Calculated properties

formula & case & method & remark & unit-cell dimension a [Å] & cell parameter c [Å] \\
\hline
wurtzite AlN with La on 16.7% of the cation sites & (0001) film at -2% biaxial strain, one quasi-random Al40La8N48 cell & DFT (LDA) & not checked against measurements & 3.160 & 5.222 \\